Calculated properties

formula & case & theory & remark & ε(+2/+1) − E_VBM (monolayer MoS2) [eV] \\
\hline
Mo_Al near the amorphous Al2O3/MoS2 monolayer heterointerface & 2.9 Å into the amorphous Al2O3 from interface 1, at a site bonded to 4 O & HISS & one site in one model; not converged with the cell's size; the same calculation in HSE06 missed its lab check & 1.37 \\